r2SCAN run on tetragonal Sr2Au4ZnAl3 intermetallic in P-4m2 finished: spectral width of the hyperbolic regime = 0.00 eV, mean imaginary part of the interband dielectric function from 800 to 2500 nm = 42
r2SCAN run on cubic CuSbTe in P2_13 finished: per-atom electron population of the occupied Te(5s) states = 1.9, Te 5s-band center vs. EF (occupied states) = -11.87 eV, per-atom electron population of the occupied Te(5p) states = 4.3, Te 5p-band center vs. EF (occupied states) = -3.58 eV
r2SCAN+U+rVV10 run on rhombohedral MnOHF in R3m finished: V/N = 11 Å3/atom
r2SCAN run on cubic ScPtAuIn intermetallic in F-43m finished: reflectance dip wavelength = 440 nm, dip reflectance = 34 %